Calculated properties

Formula & Method & Remark & Result \\
\hline
amorphous SiO$_2$-Al$_2$O$_3$-GeO$_2$ (22.6 mol% GeO$_2$ and 13 mol% Al$_2$O$_3$, balance SiO$_2$) & r2SCAN with HSE06's shift & a learned potential made the glass & computed Tauc gap 5.85 eV; n at 633 nm 1.535 \\
amorphous Fe$_{65}$Ni$_{25}$Zr$_{10}$ & r2SCAN & a learned potential made the glass & ρ 7.827 g/cc; average CN 12.5; mean nearest-neighbour bond distance 2.633 angstrom; formation energy per atom 0.0142 eV atom⁻¹ \\